Calculated properties

Sc6Mg5Zn [Cmmm]
functional: r²SCAN
plasma frequency: 3.30 eV
rms Fermi velocity: 3.10 ×10⁵ m/s
resistivity times mean free path: 15.4 ×10⁻¹⁶ Ω m²
lowest plasma frequency: 2.98 eV
highest plasma frequency: 3.51 eV
resistivity times mean free path along best axis: 13.7 ×10⁻¹⁶ Ω m²

tetragonal VMo5B4 (vanadium molybdenum boride) [P4/m]
functional: r²SCAN
plasma frequency: 4.95 eV
rms Fermi velocity: 4.82 ×10⁵ m/s
resistivity times mean free path: 10.7 ×10⁻¹⁶ Ω m²
lowest plasma frequency: 3.69 eV
highest plasma frequency: 5.47 eV
resistivity times mean free path along best axis: 8.96 ×10⁻¹⁶ Ω m²

BaLaPt2As2 [P-3m1]
functional: r²SCAN
plasma frequency: 3.46 eV
rms Fermi velocity: 7.16 ×10⁵ m/s
resistivity times mean free path: 29.7 ×10⁻¹⁶ Ω m²
lowest plasma frequency: 0.56 eV
highest plasma frequency: 4.22 eV
resistivity times mean free path along best axis: 20.0 ×10⁻¹⁶ Ω m²

tetragonal intermetallic V4WIr5 [P4/mmm]
functional: r²SCAN
plasma frequency: 6.41 eV
rms Fermi velocity: 5.18 ×10⁵ m/s
resistivity times mean free path: 6.80 ×10⁻¹⁶ Ω m²
lowest plasma frequency: 5.57 eV
highest plasma frequency: 6.79 eV
resistivity times mean free path along best axis: 5.76 ×10⁻¹⁶ Ω m²